Calculations on alpha-MoGe$_2$ with PBEsol yield a formation energy per atom of -0.3 eV atom⁻¹.